First-principles data

Q: What does r2SCAN give for an O atom (bonded to 2 In and 1 Zn; 3.34 Å from the defect) at interstitial H (charge -1; as a hydroxyl; nearest metals Zn at 2.3 Å, Zn at 2.5 Å, In at 2.6 Å, In at 2.6 Å and Ga at 3.0 Å) in amorphous InGaZnO4 (cooled at 3 K/ps) (remark: not checked against measurements; a learned potential made the glass; it may ionize in a larger cell; metals trap two of the electrons, and in HSE06 such forms are almost never as stable as charge +1; without the cell's charged background, about 0.2 eV higher per unit of positive charge; with the core hole its sign may differ)?
A: The initial-state O 1s binding-energy shift (relative to its element's mean in the defect-free film) is -0.73 eV and the initial-state O 1s binding-energy shift (relative to the same atom without the defect) is 0.01 eV.